crystal, system, theory, remark, band position (harmonic approximation) [cm^-1], harmonic wavenumber with deuterium substituted for hydrogen [cm^-1]
alpha-cristobalite SiO2 (101) surface carrying 4.9 × 10¹⁴ single silanols/cm², "band of the antisymmetric Si-O stretch of O bonded to two Si (one mode per cell) at the reacting site before the step O-SiMe3* + WF6 → O-WF5* + SiMe3F (earlier: SiMe3(NMe2) binds at O-H and loses NMe2 as HNMe2), 1.6 nm² surface cell", r2SCAN+rVV10, such values missed their lab check in r2SCAN+rVV10, 1086, 1086